gaseous Mo(EtCp)(CO)2⁻, singlet, anion of: dicarbonyl(ethylcyclopentadienyl)molybdenum / ωB97M-V//ωB97X-D3(BJ) / ΔE(singlet → triplet) excluding zero-point energy 0.22 eV
dimerized Si(100)-(2×1) slab with one Si–NH$_{2}$ and one Si–H bond per dimer (all Si–NH$_{2}$ on the same side of the row), band of the Si-N stretch of NH2 bonded to Si (mixed with the motion of the slab's own bonds; 2 modes per cell) at the reacting site before the step N-H* + HfCl4 → N-HfCl3* + HCl, 1.2 nm² cell / PBEsol / harmonic band position averaged over modes with intensities as weights 794 cm^-1